Si2CGe (P63mc), Ga_Si defect (3-fold site), 25% Ga substitution | GFN1-xTB (tight binding) | density of states within about 0.4 eV of the Fermi level 0.214 states/eV per atom
ScNbSi2 (Pmc21), (010) surface, 15.6 Å film | DFT-PBE | mean distance to the nearest neighbour 2.536 Å | distance between the film's outermost nuclei 14.59 Å | shortest distance between two atoms 2.390 Å
ordered Cd0.2Zn0.8S (I-4m2) | DFT-PBE | lattice constant a 3.904 Å | lattice constant c 27.87 Å | density 4.177 g/cm³ | mean distance to the nearest neighbour 2.381 Å | shortest distance between two atoms 2.361 Å
TeSe5 (P1) | PET-OMAD-S (machine-learned potential) (remark: doubtful: it relaxed to a cell whose proportions differ from the given one's by over 8%) | formation energy 0.00 eV/atom
Tb-Al compound TbAl4 (Imma) | DFT-r2SCAN | volume 18.7 Å³/atom
ZnTiO3 (Pna21) | rigid-ion Morse (force field) (remark: doubtful; without LO-TO splitting) | highest zone-center phonon frequency 815 cm-1
CsAlS2 (C2/c) | DFT-PBEsol | formation energy -1.36 eV/atom
vanadium dioxide(R), (100) facet, d_slab = 11.4 Å | DFT-PBEsol (remark: doubtful) | work function 5.80 eV; vs experiment: VO2 (P21/c): work function = 4.81 eV
TiSiCSn (P3m1) | revPBE | density of states within about 0.4 eV of the Fermi level 0.753 states/eV per atom | spin polarisation near the Fermi level 25.37 % | largest spin moment on one atom 1.919 μB
tantalum tungsten molybdenum sulfide TaWMo2S8 (P3m1), neutral V_S defect (site 2 of 8), 36-atom cell, μ_i = μ_i(pure element) | rev-vdW-DF2 | formation energy 3.15 eV
CoNi2Si6 (Immm) | DFT-PBEsol | density of states within about 0.2 eV of the Fermi level 0.147 states/eV per atom
beta-germanium nitride(0001) surface, d_slab = 6.2 Å | SCAN | ionization energy 6.49 eV
PbBrI (P3m1) | WC | calculated smallest direct gap 2.297 eV
Hg2Zn2Se2TeS (R3m) | SevenNet-l3i5 (machine-learned potential) | formation energy -0.38 eV/atom
B3N2As (Cm), Be_B defect (3-fold site), 1 out of 18 | MACE-MPA-0 (machine-learned potential) (remark: doubtful: it relaxed to a cell whose proportions differ from the given one's by over 8%) | substitution energy -0.02 eV
rock-salt calcium oxide(110) surface, d_slab = 13.3 Å | PBE+D4 | calculated band gap 2.24 eV; vs experiment: bulk CaO (NaCl type, Fm-3m): band gap = 7.0 eV (approximate value)
Hf3S4Se2, ultrathin sheet | HSE03 (remark: doubtful) | electron affinity 4.84 eV
wurtzite indium antimonide(10-10) surface, d_slab = 4.0 Å | DFT-PBE | electron affinity 3.75 eV; vs experiment: InSb (zincblende, F-43m): electron affinity = 4.59 eV (298 K)
Y4O4BrCl3 (I4mm) | DFT-PBE | mean electron effective mass 0.65 m_e
WMoSe3Te (P2/m), sheet, 1 layer | HSE06@PBE | calculated band gap 1.91 eV
palladium nickel germanide PdNiGe (Pmn21), neutral Ge_Pd defect (site 1 of 2), 24-atom supercell | DFT-r2SCAN | density of states within about 0.4 eV of the Fermi level 0.407 states/eV per atom
CdO (cadmium oxide), (001) surface slab, approx. thickness 12 Å, Mg instead of the outermost Cd | PBE+D3 | electron affinity 4.32 eV
Ag2Mg2CO (R3m), N_C defect, at a (0001) biaxial strain of -0.8% (ordered structure's axes), site fraction 1/4 | DFT-PBE | density of states within about 0.4 eV of the Fermi level 0.270 states/eV per atom
iron aluminum indium carbide Fe6AlInC2 (Fm-3m) | DFT-PBEsol | volume 10.6 Å³/atom